PdB (space group No. 141) | r2SCAN-L | electronic DOS in a window of about ±0.2 eV centered on the Fermi energy 0.248 states/eV per atom
Mo2MnVPt4 (space group No. 65) | N12 | electronic DOS in a window of about ±0.2 eV centered on the Fermi energy 0.864 states/eV per atom | spin polarization near the Fermi level 7.55 % | maximum atom-resolved spin moment 2.718 μB
Y2Co2RhGe (space group No. 12) | vdW-DF-cx | electronic DOS in a window of about ±0.2 eV centered on the Fermi energy 0.858 states/eV per atom
NbWMo4 (space group No. 65) | r2SCAN+rVV10 | electronic DOS in a window of about ±0.2 eV centered on the Fermi energy 0.472 states/eV per atom
Pd3Si2 (space group No. 166), (0001) in-plane biaxial strain of +1.2% | TM | electronic DOS in a window of about ±0.2 eV centered on the Fermi energy 0.474 states/eV per atom | mean biaxial stress (tension positive) 3.205 GPa
epsilon-Ti2N (space group No. 136), ε_[110] = -1.5%, uniaxial | SCAN | electronic DOS in a window of about ±0.2 eV centered on the Fermi energy 0.459 states/eV per atom
Si2CGe (space group No. 115), [100] axis strained by -1.5%, remaining dimensions unchanged | optB88-vdW | electronic DOS in a window of about ±0.2 eV centered on the Fermi energy 0.059 states/eV per atom
W4Rh (space group No. 87) | rev-vdW-DF2 | electronic DOS in a window of about ±0.2 eV centered on the Fermi energy 1.050 states/eV per atom
Mo3Ru (space group Pm-3n) | HSEsol+SOC | electronic DOS in a window of about ±0.2 eV centered on the Fermi energy 0.846 states/eV per atom
FeZnSn2O6 (space group No. 146) | DFT (LDA) | electronic DOS in a window of about ±0.2 eV centered on the Fermi energy 0.514 states/eV per atom | spin polarization near the Fermi level -95.14 % | maximum atom-resolved spin moment 3.811 μB
TaRh2 (space group No. 63), (010) in-plane biaxial strain of -2.4% | DFT (r2SCAN) | electronic DOS in a window of about ±0.2 eV centered on the Fermi energy 0.639 states/eV per atom | strain energy per atom 21.57 meV per atom | mean biaxial stress (tension positive) -9.860 GPa
Gd3ScO (space group No. 221), at 3 gigapascals | WC (remark: not the ground state) | electronic DOS in a window of about ±0.2 eV centered on the Fermi energy 0.939 states/eV per atom | spin polarization near the Fermi level -28.01 % | maximum atom-resolved spin moment 6.978 μB
SrCd2PtPb (space group No. 107) | r2SCAN+SOC | electronic DOS in a window of about ±0.2 eV centered on the Fermi energy 0.519 states/eV per atom
MnCo4Al2In (space group No. 47) | HLE17 | electronic DOS in a window of about ±0.2 eV centered on the Fermi energy 0.476 states/eV per atom | spin polarization near the Fermi level 3.42 % | maximum atom-resolved spin moment 3.625 μB
ZrHfAg (space group P4/nmm) | hybrid DFT (HSE06) | electronic DOS in a window of about ±0.2 eV centered on the Fermi energy 0.916 states/eV per atom
BaReN3 (space group No. 63), at the lattice parameters of BaMnN3 | hybrid DFT (HSE06) | electronic DOS in a window of about ±0.2 eV centered on the Fermi energy 0.226 states/eV per atom
Zr6AgP2 (space group No. 189) | rMS-RPBEl | electronic DOS in a window of about ±0.2 eV centered on the Fermi energy 0.854 states/eV per atom
GaAlNAs (space group No. 17), (010) in-plane biaxial strain of -1% | rSCAN (remark: doubtful: the average over energy may be far from the value at the Fermi level itself, and can even change the other way) | electronic DOS in a window of about ±0.2 eV centered on the Fermi energy 0.149 states/eV per atom
Pb2TiNbO6 (space group No. 123) | DFT-PBEsol | electronic DOS in a window of about ±0.2 eV centered on the Fermi energy 0.242 states/eV per atom | G_H 76.97 GPa | Young's modulus E in the Hill approximation 203.6 GPa | elastic stiffness c11 344.1 GPa | elastic stiffness c12 116.7 GPa | elastic stiffness c13 115.7 GPa
PtRhSi (space group No. 216) | SCAN | electronic DOS in a window of about ±0.2 eV centered on the Fermi energy 0.292 states/eV per atom | average band velocity magnitude at E_F 10.14 10⁵ m/s
WNb (space group No. 11) | SCAN+rVV10 | electronic DOS in a window of about ±0.2 eV centered on the Fermi energy 0.629 states/eV per atom | average band velocity magnitude at E_F 6.484 10⁵ m/s
ordered Sn0.5Ge0.5As (space group No. 122) | hybrid DFT (HSE06) | electronic DOS in a window of about ±0.2 eV centered on the Fermi energy 0.104 states/eV per atom
antiperovskite Ti3AlC | SCAN | electronic DOS in a window of about ±0.2 eV centered on the Fermi energy 0.558 states/eV per atom
Ti2FeIr2PdAl2 (space group No. 115) | AM05 | electronic DOS in a window of about ±0.2 eV centered on the Fermi energy 0.514 states/eV per atom | spin polarization near the Fermi level 37.27 % | maximum atom-resolved spin moment 0.761 μB